First-principles data

NaBeH3 (P21/c) was studied in DFT-r2SCAN, where its average Bader volume of Na equals 9.9 Å³, its average Bader volume of Be equals 2.1 Å³ and its average Bader volume of H equals 13.9 Å³.
Cr5MnSi2 (P-4m2) was studied in DFT-r2SCAN, where its average Bader volume of Cr equals 10.5 Å³, its average Bader volume of Mn equals 11.1 Å³ and its average Bader volume of Si equals 14.4 Å³.
CaMnAs2O7 (P21/c) was studied in r2SCAN+U, where its average Bader volume of Ca equals 12.2 Å³, its average Bader volume of Mn equals 11.9 Å³, its average Bader volume of As equals 7.8 Å³ and its average Bader volume of O equals 16.1 Å³.
Zr2CrPd (P4/mmm) was studied in DFT-r2SCAN, where its average Bader volume of Zr equals 15.8 Å³, its average Bader volume of Cr equals 18.8 Å³ and its average Bader volume of Pd equals 22.3 Å³.
grossite (CA2) was studied in DFT-r2SCAN, where its average Bader volume of Ca equals 12.2 Å³, its average Bader volume of Al equals 3.5 Å³ and its average Bader volume of O equals 17.4 Å³.
Within DFT-r2SCAN, RhPt (Pmmn) is found to have an average Bader volume of Rh of 13.6 Å³ and an average Bader volume of Pt of 15.5 Å³.
Within r2SCAN+U, LiTlNpF6 (P-31c) is found to have an average Bader volume of Li of 3.0 Å³, an average Bader volume of Tl of 32.3 Å³, an average Bader volume of Np of 17.1 Å³ and an average Bader volume of F of 17.2 Å³.
Pr3Pd6Sb5 (Pmmn) was studied in DFT-r2SCAN, where its average Bader volume of Pr equals 21.1 Å³, its average Bader volume of Pd equals 20.3 Å³ and its average Bader volume of Sb equals 24.7 Å³.
Within r2SCAN+rVV10, RbCaPS4 (P21/m) is found to have an average Bader volume of Rb of 27.9 Å³, an average Bader volume of Ca of 13.6 Å³, an average Bader volume of P of 9.8 Å³ and an average Bader volume of S of 31.5 Å³.
Within DFT-r2SCAN, Zr2CoNi3Si4 (P-4m2) is found to have an average Bader volume of Zr of 13.6 Å³, an average Bader volume of Co of 13.2 Å³, an average Bader volume of Ni of 14.3 Å³ and an average Bader volume of Si of 12.9 Å³.
Within r2SCAN+rVV10, LaY2AcSe4 (P2/m) is found to have an average Bader volume of La of 24.6 Å³, an average Bader volume of Y of 16.0 Å³, an average Bader volume of Ac of 26.9 Å³ and an average Bader volume of Se of 32.1 Å³.
Ta3Mo (P21/m) was studied in DFT-r2SCAN, where its average Bader volume of Ta equals 17.0 Å³ and its average Bader volume of Mo equals 18.3 Å³.
MgPd3Al2 (P4/mmm) was studied in DFT-r2SCAN, where its average Bader volume of Mg equals 5.8 Å³, its average Bader volume of Pd equals 23.4 Å³ and its average Bader volume of Al equals 6.4 Å³.
KNp2Cl8 (P-1) was studied in r2SCAN+U, where its average Bader volume of K equals 22.1 Å³, its average Bader volume of Np equals 18.9 Å³ and its average Bader volume of Cl equals 28.3 Å³.
Within r2SCAN+rVV10, UHBrCl (R3m) is found to have an average Bader volume of U of 20.1 Å³, an average Bader volume of H of 7.3 Å³, an average Bader volume of Br of 33.7 Å³ and an average Bader volume of Cl of 29.4 Å³.
scandium(III) telluride (Sc2Te3) (P-1) was studied in r2SCAN+rVV10, where its average Bader volume of Sc equals 11.7 Å³ and its average Bader volume of Te equals 41.8 Å³.
Ca2SnO2S2 (C2/m) was studied in DFT-r2SCAN, where its average Bader volume of Ca equals 13.1 Å³, its average Bader volume of Sn equals 12.4 Å³, its average Bader volume of O equals 14.3 Å³ and its average Bader volume of S equals 29.8 Å³.
Within DFT-r2SCAN, CaMg2AgAu4 (R-3m) is found to have an average Bader volume of Ca of 13.3 Å³, an average Bader volume of Mg of 6.3 Å³, an average Bader volume of Ag of 17.1 Å³ and an average Bader volume of Au of 28.7 Å³.
Within r2SCAN+rVV10, RhTe6Cl3 (R-3c) is found to have an average Bader volume of Rh of 17.5 Å³, an average Bader volume of Te of 30.1 Å³ and an average Bader volume of Cl of 30.7 Å³.
Within DFT-r2SCAN, Ti6Ni5Ga (P-1) is found to have an average Bader volume of Ti of 10.5 Å³, an average Bader volume of Ni of 16.8 Å³ and an average Bader volume of Ga of 18.2 Å³.
TlAgSbTe3 (P21/m) was studied in r2SCAN+rVV10, where its average Bader volume of Tl equals 30.1 Å³, its average Bader volume of Ag equals 20.0 Å³, its average Bader volume of Sb equals 24.0 Å³ and its average Bader volume of Te equals 37.7 Å³.
Within DFT-r2SCAN, Mg3Ag5Sn (P63/mcm) is found to have an average Bader volume of Mg of 6.3 Å³, an average Bader volume of Ag of 24.7 Å³ and an average Bader volume of Sn of 25.4 Å³.
Cs3VOF5 (I4mm) was studied in r2SCAN+U, where its average Bader volume of Cs equals 35.2 Å³, its average Bader volume of V equals 6.9 Å³, its average Bader volume of O equals 17.6 Å³ and its average Bader volume of F equals 15.9 Å³.
Cm4Po3S4 (C2/m) was studied in r2SCAN+rVV10, where its average QTAIM atomic volume of Cm equals 20.6 Å³, its average Bader volume of Po equals 44.3 Å³ and its average Bader volume of S equals 28.0 Å³.
KSr2RuO5 (Immm) was studied in DFT-r2SCAN, where its average Bader volume of K equals 19.3 Å³, its average Bader volume of Sr equals 16.8 Å³, its average Bader volume of Ru equals 9.8 Å³ and its average Bader volume of O equals 14.6 Å³.
K2Th2PuTe6 (C2/m) was studied in r2SCAN+rVV10, where its average Bader volume of K equals 22.7 Å³, its average Bader volume of Th equals 24.3 Å³, its average Bader volume of Pu equals 24.6 Å³ and its average Bader volume of Te equals 51.6 Å³.
AcAlNpO6 (P312) was studied in r2SCAN+U, where its average Bader volume of Al equals 3.3 Å³, its average Bader volume of Ac equals 22.7 Å³, its average Bader volume of Np equals 14.0 Å³ and its average Bader volume of O equals 15.1 Å³.
Within DFT-r2SCAN, YPt2Ga (P63/mmc) is found to have an average Bader volume of Y of 14.2 Å³, an average Bader volume of Pt of 23.1 Å³ and an average Bader volume of Ga of 14.2 Å³.
Within DFT-r2SCAN, Ta3Ru5 (Cmmm) is found to have an average Bader volume of Ta of 12.7 Å³ and an average Bader volume of Ru of 16.6 Å³.
BiXeF9 (P-1) was studied in r2SCAN+rVV10, where its average Bader volume of Bi equals 11.8 Å³, its average Bader volume of Xe equals 18.5 Å³ and its average Bader volume of F equals 14.9 Å³.
Within r2SCAN+rVV10, Tl4Er3ScS8 (R-3m) is found to have an average Bader volume of Tl of 28.5 Å³, an average Bader volume of Er of 14.7 Å³, an average Bader volume of Sc of 10.5 Å³ and an average Bader volume of S of 28.1 Å³.
Li3AlAs2 (Ibam) was studied in DFT-r2SCAN, where its average Bader volume of Li equals 4.0 Å³, its average Bader volume of Al equals 7.2 Å³ and its average Bader volume of As equals 44.0 Å³.